Computed values

| crystal | space group | system | functional | remark | result | experiment |
|---|---|---|---|---|---|---|
| Cd2CoNi | P4/mmm | - | PET-OMat-S (machine-learned potential) | without LO-TO splitting | highest Γ-point phonon frequency 210 cm-1 | - |
| ordered AlP0.8Sb0.2 | R3m | - | PET-OMat-S (machine-learned potential) | - | volume per atom 22.5 Å3/atom | - |
| La2SeF2Cl2 | R-3m | -2.4% uniaxial strain along [1-100] | PET-MAD-S 1.6+D3(BJ) (machine-learned potential) | without LO-TO splitting | highest Γ-point phonon frequency 327 cm-1 | - |
| HfMoP | P-62m | - | HSE12 | - | volume per atom 15.4 Å3/atom | - |
| Na2Sc2SeTe3 | C2 | - | DD-RSH-CAM | - | calculated minimum direct band gap 3.563 eV | - |
| BMgRh3 | P63/mmc | - | optB86b-vdW | - | density of electronic states g(E) within roughly 0.2 eV on either side of the Fermi level 0.822 states/eV per atom | - |
| CuOScTe | P4/nmm | - | r2SCAN | - | volume per atom 16.9 Å3/atom | - |
| lead sulfide | P21/m | pressure: 1.5 GPa | HSE06 | - | calculated minimum direct band gap 1.298 eV | PbS (rocksalt, Fm-3m) at ambient pressure: smallest direct gap 0.41 eV (300 K, direct) |
| Zn2LaS3 | P-3m1 | - | LDA | - | density of electronic states g(E) within roughly 0.2 eV on either side of the Fermi level 0.305 states/eV per atom | - |
| BeCd4MgSe2Te4 | C2 | -1% uniaxial strain parallel to [010] | PBEsol | without LO-TO splitting | highest Γ-point phonon frequency 430 cm-1 | - |
| Ru2SiZr | Fm-3m | -2% uniaxial strain parallel to [001] | vdW-DF-cx | - | volume per atom 14.5 Å3/atom | - |
| AgBaBrI2 | C2 | - | PBEsol+D3(BJ) | - | calculated minimum direct band gap 2.824 eV | - |
| Ni5Ta | Cmmm | - | MS-B86bl | - | volume per atom 11.5 Å3/atom | - |
| hexagonal close-packed aluminum | - | - | LDA | - | density of electronic states g(E) within roughly 0.2 eV on either side of the Fermi level 0.406 states/eV per atom; avg. Fermi velocity vF 15.19 10⁵ m/s | - |
| Mg2Pd3Sb | P-3m1 | (0001) in-plane biaxial strain of +1.2% | PBEsol | - | calculated energy gap 0.00 eV | - |
| CdHgSe2 | I-42d | - | r2SCAN | - | D_calc 6.698 g/cm^3; average distance from each atom to its closest neighbor 2.661 Å; lattice parameter a 6.154 Å; lattice parameter c 12.33 Å; mean Se-site bond distance (CN = 4) 2.667 Å | - |
| RhSn2 | I4/mcm | - | HSE06 | - | highest phonon frequency at q = 0 for the cell used in the calculation 237.9 cm-1 | - |
| Au4Mg3Zr | Im-3m | - | optB88-vdW | - | formation energy -0.59 eV atom⁻¹ | - |
| rutile germanium dioxide | P42/mnm | +2% uniaxial strain parallel to [110] | rigid-ion Morse (force field) | - | energy relative to the unstrained structure 4.814 meV per atom; uniaxial stress σ (positive in tension) 7.988 GPa | - |
| Zn2SnO4 | I-42m | - | HSE06 | - | formation energy -1.44 eV atom⁻¹ | - |
| AgBCuGaO4 | I-4 | - | PBEsol | - | volume per atom 10.3 Å3/atom | - |
| ordered Mg0.2Cd0.8S0.4Se0.6 | R3m | - | r2SCAN | - | volume per atom 26.9 Å3/atom | - |
| AgGeHgNaSSe3 | P1 | (010) in-plane biaxial strain of -1% | r2SCAN | without LO-TO splitting | highest Γ-point phonon frequency 366 cm-1 | - |
| CSi7 | Amm2 | (010) in-plane biaxial strain of -2% | MACE-MPA-0 (machine-learned potential) | - | volume per atom 17.2 Å3/atom | - |
| Pb3S2Se3Zn2 | R3m | - | PBEsol | doubtful: this method may have relaxed the cell to another structure than the given one | lowest zone-center optical phonon frequency (negative if imaginary) 27.50 cm-1 | - |
| L21 AlMnRh2 | - | - | LAK | - | density of electronic states g(E) within roughly 0.2 eV on either side of the Fermi level 0.495 states/eV per atom; avg. Fermi velocity vF 4.161 10⁵ m/s; spin polarization near the Fermi level 46.13 %; largest single-site spin moment (m_max) 3.915 Bohr magnetons | - |
| BaMoO4 | P21/m | - | HSE06+BSE | - | binding energy E_bind of the lowest momentum-direct exciton 2.432 eV; optical gap (lowest bright exciton) 4.167 eV; index of refraction at 589 nm (excitons included) 1.916 | - |
| Al2GaB6 | R-3m | - | HSE06 | - | lowest zone-center optical phonon frequency (negative if imaginary) 161.6 cm-1 | - |
| Ag3AuFr4S4 | C2/m | - | HSE06 | - | calculated energy gap 2.62 eV | - |
| AuLa2Ni2 | Immm | - | r2SCAN | - | formation energy -0.47 eV atom⁻¹ | - |
| InAl2NP2 | Imm2 | - | HSE06 | - | calculated minimum direct band gap 1.732 eV; directional harmonic mean hole mass ⟨1/mh*⟩⁻¹ 0.490 m_e | - |
| Ba2O6PbZr | I4/m | - | r2SCAN | - | volume per atom 15.3 Å3/atom | - |